Simulation summary

DFT (PBE) predicts that BaSe3 (P-421m) has a net moment of 0.00 μB/atom.

DFT (PBE) gives WTiP2 (Imm2) a density of 8.23 g/cm³, an energy above competing phases of -28 meV/atom, a cohesive energy of 6.00 eV/atom and a states at Fermi level of 0.09 per eV per atom.

hybrid DFT (HSE06) gives CdPb2O2Cl2 (C2/m) a theoretical least direct gap of 3.69 eV, a density of 6.53 g/cm³ and an energy above competing phases of -33 meV/atom.

DFT (r2SCAN) gives CaAg2O2 (I41/amd) a net moment of 0.00 μB/atom.

r2SCAN+rVV10 predicts that UAgCs2Cl6 (Fm-3m) (remark: the magnetic order is undecided) has a largest atomic moment of 2.68 μB, a magnetisation of 0.11 T and a lead of parallel spins over the best other order of 0.0 meV per magnetic atom.

hybrid DFT (HSE06) predicts that HfI3 (P-62m) has a theoretical band gap of 1.03 eV.

DFT (PBEsol) predicts that KAu3C4N4 (R-3m) has an energy of formation of 0.22 eV/atom.

DFT (r2SCAN) predicts that Zn2AuAg(100) surface (Fm-3m) has a surface energy of 1.01 J/m2.

DFT (PBE) gives Sr2Li2BN3 (R-3m) a density of 3.44 g/cm³, an energy above competing phases of 72 meV/atom and a cohesive energy of 4.32 eV/atom.

r2SCAN+rVV10 gives Te6Br2Cl2 (P-1) a density of 5.23 g/cm³, an energy above competing phases of 24 meV/atom and a cohesive energy of 2.36 eV/atom.

DFT (r2SCAN) predicts that Be2NiFeSi (I4mm) has a net moment of 0.00 μB/atom.

DFT (r2SCAN) gives LuYbO3 (R3c) a volume of 13.7 Å³/atom.

DFT (r2SCAN) predicts that ZnCaH4 (I-42m) has a density of 2.59 g/cm³, an energy above competing phases of 24 meV/atom and a cohesive energy of 2.49 eV/atom.

r2SCAN+U gives Na2CdO2 (C2/c) a net moment of 0.00 μB/atom.

PBEsol+U+V (U and V by linear response) predicts that K2FeC2O6 (C2/m) has a largest moment of an atom by PBEsol+U+V of 3.50 μB.

When InBa2SbO6 (tetragonal) is measured, the density is 7.33 g/cm³. r2SCANh predicts that double perovskite InBa2SbO6 has a theoretical least direct gap of 2.64 eV, a density of 7.14 g/cm³ and an energy above competing phases of -78 meV/atom.